Calculated properties

| Compound | Space group | Case | Method | Result |
|---|---|---|---|---|
| sphalerite-type CdTe | - | substitutional Ta on the Cd site | DD-RSH-CAM | lowest stable charge state q 0.00 e |
| wurtzite AlN | P6_3mc, no. 186 | complex of substitutional Si on the Al site and substitutional Ca on the Al site, charge +1, spin 1/2, about C1 symmetry, nucleus: N with 4 Al at 1.86 to 1.90 Å, 2.79 Å from the atom with the most spin | DD-PBE0 on HSE06 geometries | a_iso(¹⁴N) 3.56 MHz; dipolar hyperfine coupling T of ¹⁴N (A∥ = A_iso + 2T) 3.19 MHz; ¹⁴N quadrupole coupling constant e²qQ/h 0.10 MHz; ∫(ρ↑ − ρ↓) dV over the atom's Voronoi cell 0.055 electrons |